DFT results

crystal  system  method  remark  result
t-ZrO2:Dy (P42/nmc) with 12.5% Dy on the cation sublattice and 3.12% charge-compensating V_O on the O sublattice  stress-free, Zr28Dy4O62 SQS supercell, one configuration  DFT (PBEsol)  the same calculation in r2SCAN+rVV10 missed its lab check; a more distorted form of the stress-free polar phase is lower  energy relative to the polar orthorhombic Pca2_1 phase -48.8 meV per formula unit
a-InGaZnO (In:Ga:Zn = 2:2:1)  O atom (neighbours Ga at 1.84 Å (which has 4 O), In at 2.20 Å (6 O), In at 2.32 Å (6 O), In at 2.40 Å (5 O)), sample 3, generated by quenching, no defect introduced, smeared by 1 eV, energy axis anchored to the peak position measured for ZnO  LAK with a full core hole on r2SCAN geometries  such values missed their lab check; a learned potential made the glass  X-ray absorption onset E_onset at the O K edge (0.25 Mb criterion) 531.73 eV; intensity-weighted mean energy of the O K-edge absorption (528–548 eV) 538.25 eV; O K-edge XAS peak position (1st of 3 peaks) 533.2 eV; O K-edge absorption peak energy (2nd of 3 peaks) 538.3 eV; oxygen K-edge NEXAFS peak position (3rd peak out of 3) 544.8 eV